DFT results

| compound | symmetry | case | functional | remark | result |
|---|---|---|---|---|---|
| Mg2Rh3In | P4/mmm | - | PET-MAD-S 1.6 (machine-learned potential) | - | minimum optical phonon frequency ω_min at the Γ point (imaginary modes negative) 97.77 cm⁻¹ |
| tetragonal Hf2PdGe2 | P4/mbm, #127 | - | HSE12 | - | D(E) averaged from about 0.2 eV below to about 0.2 eV above EF 0.278 states/eV per atom |
| Nb2WRuO8 | Cmmm | (010) surface, 3.4 Å film | r2SCAN | - | average nearest-neighbor distance ⟨dNN⟩ 1.926 Å; vertical distance between the film's topmost and bottommost nuclei 2.580 Å; minimum interatomic distance 1.903 Å |
| orthorhombic In8N3As5 | Pmm2, #25 | neutral V_In (site 2 of 5), 32-atom cell | r2SCAN | doubtful: the moment doesn't fit the electron count, so bands are partly filled on this k-mesh | total magnetization of the cell 2.22 μ_B; maximum spin magnetic moment on a single atom 0.776 μ_B |
| trigonal Zr6SiSb2 | P31m, #157 | Ta_Zr (12-fold site), 1 in 18 | r2SCAN | - | lattice parameter a 7.535 Å; c 3.935 Å; average distance from the dopant site to its 12 nearest neighbors 3.073 Å; relative change in volume per atom -1.046 % |
| Zr2BiO2 | I4/mmm | neutral Zr-on-Bi antisite, 25-atom cell | r2SCAN | - | greatest distance moved by any host atom 0.453 Å |
| rhombohedral Sr2NiGe | R3m, #160 | Zn_Ge, 1 in 7 | MS-PBEl | - | D(E) averaged from about 0.4 eV below to about 0.4 eV above EF 0.812 states/eV per atom |
| orthorhombic MnCo2NiPt4 | Fmm2, #42 | - | MGGAC | - | D(E) averaged from about 0.4 eV below to about 0.4 eV above EF 0.655 states/eV per atom; spin polarization ratio near the Fermi energy -44.90 %; maximum spin magnetic moment on a single atom 4.001 μ_B |
| tetragonal MgFePd6 | P4/mmm, #123 | Ag_Mg, 1 in 4 | HSE06 | - | D(E) averaged from about 0.4 eV below to about 0.4 eV above EF 0.476 states/eV per atom; spin polarization ratio near the Fermi energy -42.09 %; maximum spin magnetic moment on a single atom 3.833 μ_B |
| monoclinic iron(II) niobate | C2/m, #12 | - | r2SCAN+rVV10 | - | net magnetic moment μ 0.44 Bohr magnetons per atom |
| orthorhombic Mn3B4 | Immm, #71 | - | HSE03 | - | net magnetic moment μ 1.07 Bohr magnetons per atom |
| (010)-oriented monoclinic CaAuBiSe3 surface | P21/m, #11 | 6.0 Å film | HSEsol | - | ionization energy 5.54 eV |